DFT results

Hf2Ga2O7 (C2/m) by evGW0@PBEsol → computed band gap 4.66 eV
CoSbS3 (C2/m) by DFT-LDA (remark: doubtful: the gap is so narrow that the bands may be crossed or inverted) → computed band gap 0.10 eV